Calculated properties

compound & symmetry & system & theory & remark & magnetic moment [μ_B/atom] \\
\hline
rhombohedral Sr$_{8}$RuIrO$_{12}$ & R$\bar{3}$ & - & MVS & - & 0.1 \\
Cr3Rh4 & I4/mmm & (100) surface, 6.6 Å film & PBEsol & doubtful & 0.1 \\
tetragonal WRhNi$_{6}$ (100) & I4/mmm & thickness t = 9.1 Å & HSE06 & - & 0.5 \\
monoclinic HfTi$_{3}$Br$_{10}$I$_{2}$ & Cm & - & r²SCAN+D3(BJ) & doubtful & 0.1 \\
Sr2CuGe2O7 & P-421m & (100) surface, 12.4 Å film & r²SCAN+D3(BJ) & - & 0.1 \\
tetragonal RhCo (110) & P4mm & thickness t = 3.7 Å & HSE06 & - & 1.7 \\
hexagonal Zr$_{2}$VC (11$\bar{2}$0) & P6$_{3}$/mmc & thickness t = 4.8 Å & r2SCAN & doubtful & 0.1 \\
rhombohedral MnFe$_{2}$Ni$_{2}$ (0001) & R$\bar{3}$m & thickness t = 8.0 Å & BEEF-vdW & - & 2.1 \\